Compound	Symmetry	System	Functional	Remark	Result
HfZrO4	Pc	N on O's site next to W on Hf's site, an ordered alloy, in its lowest form at each charge	HSE06	not checked against measurements	trap level E_t − E_v (0/+) 3.68 eV; linear pressure coefficient of ε(+1/0) − E_VBM 28 meV/GPa; pressure coefficient of the energy separation from the (+1/0) level up to the CBM -17 meV/GPa
gaseous Mg(allyl)2	-	name: bis(allyl)magnesium	binary-encounter-Bethe (BEB) theory on G0W0 levels//ωB97X-D3(BJ)	not checked against measurements	total electron impact ionisation cross-section at 8 eV 0.0835 Å²; total electron impact ionisation cross-section at 10 eV 1.15 Å²; total electron impact ionisation cross-section at 12 eV 2.18 Å²; total electron impact ionisation cross-section at 15 eV 4.46 Å²; total electron impact ionisation cross-section at 20 eV 8.78 Å²; total electron impact ionisation cross-section at 30 eV 14.8 Å²
a-InGaZnO (In:Ga:Zn = 1:3:2)	-	O atom (bonded to 1 In, 1 Ga and 2 Zn at 1.86 to 2.27 Å), defect-free, melt-quenched sample 8	HSE06 on r2SCAN geometries	such values missed their lab check; a learned potential made the glass	¹⁷O quadrupolar coupling constant C_Q 2.50 MHz
vacancy-compensated Ce-doped Zn0.67Mg0.33O in the layered hexagonal phase, kept flat, with 4.17% Ce and 4.17% vacancies per cation site	-	relaxed lattice parameters and positions (zero stress), one Zn28Mg16Ce2O48 SQS, no configurational averaging	PBEsol	not checked against measurements	energy relative to the wurtzite-type (B4) structure 35.3 meV per formula unit
zincblende AlN with 2.08% of the anion sites occupied by P	-	no external stress, supercell composition Al48PN47	r²SCAN	not checked against measurements	a-axis length 4.393 Å
rutile tin(IV) oxide	P4_2/mnm	substitutional Ca on the Sn site, most favourable atomic arrangement for each defect charge	HSEsol	not checked against measurements	lowest of the three principal elastic dipole components, charge -2, Fermi level pinned to the VBM (positive = lattice dilation) 11.7 eV; middle eigenvalue of the elastic dipole tensor, charge state -2, E_F at the valence band maximum (positive for lattice expansion) 17.9 eV; largest principal elastic dipole component, q = -2, Fermi level referenced to and set at the VBM (positive sign for lattice dilation) 19.9 eV
GeTe (germanium(II) telluride)	R3m	polar rhombohedral structure, in compression along [2-1-10], other stresses relaxed	PBEsol	past the first instability in r2SCAN	true compressive stress at 14% compression 11.0 GPa; true compressive stress at 14.8% compression 11.8 GPa; true compressive stress at 15% compression 11.8 GPa; true compressive stress at 15.2% compression 11.6 GPa; true compressive stress at 15.5% compression 10.5 GPa; true compressive stress at 16% compression 9.54 GPa
F_O in amorphous In-Ga oxide (In:Ga = 1:5)	-	O site originally coordinated by three Ga atoms at 1.85, 1.85 and 1.89 Å	HSE06 (relaxed in HSE06)	a learned potential made the glass; not checked against measurements; one site in one model; includes a lasting rearrangement of the glass	Fermi level, counted upwards from the conduction band minimum, at which the ion takes two electrons and parts into a neutral O vacancy and a distant ion (charge +1) 0.21 eV